We ran DFT (r2SCAN) on TaScC (space group Pmmn, No. 59) and found that its magnetic moment is 0.00 μB/atom. When Bi4Sc5Se (space group I4/m, No. 87) is calculated with r2SCAN+rVV10, the magnetic moment is 0.00 μB/atom. When ZnMg3Se4 (space group I-42m, No. 121) is calculated with DFT (r2SCAN), the magnetic moment is 0.00 μB/atom. We ran DFT (r2SCAN) on RhSrTeO6 (space group P312, No. 149) (remark: the magnetic order is undecided) and found that its magnetic moment is 0.11 μB/atom. We ran DFT (r2SCAN) on Zn3Ti3C (space group Fd-3m, No. 227) and found that its magnetic moment is 0.14 μB/atom. We ran r2SCAN+U on Co7AgSr16Te8O48 (space group P-1, No. 2) (remark: the magnetic order is undecided) and found that its magnetic moment is 0.03 μB/atom. We ran DFT (r2SCAN) on ZnTi2C MAX phase and found that its magnetic moment is 0.00 μB/atom. When Y4CN (space group Imma, No. 74) is calculated with DFT (r2SCAN), the magnetic moment is 0.00 μB/atom. We ran DFT (r2SCAN) on Co2Mn2GeSi (space group Pmc21, No. 26) and found that its magnetic moment is 1.33 μB/atom. We ran r2SCAN+rVV10 on Ag3Tb2RbTe5 (space group Cmcm, No. 63) (remark: 4f moments left out) and found that its magnetic moment is 0.00 μB/atom. When PbFCl-type lanthanum sulfofluoride is calculated with r2SCAN+rVV10, the magnetic moment is 0.00 μB/atom. When Co8Zn4Ga3Ge (space group C2/m) is calculated with DFT (r2SCAN), the magnetic moment is 0.00 μB/atom.